First-principles data

HSE06 on r²SCAN geometries gives an In atom (bonded to 6 O; 2.65 Å from the defect) at interstitial H (charge +1; as a hydroxyl; nearest metals Zn at 2.6 Å, In at 2.6 Å, In at 2.7 Å, Ga at 3.3 Å and Ga at 3.6 Å) in low-density amorphous InGaZnO₄ (4.75 g/cm³) (remark: such values missed their lab check, which had only other elements; a learned potential made the glass; includes a lasting rearrangement of the glass) a C_Q(¹¹⁵In) of -154 MHz.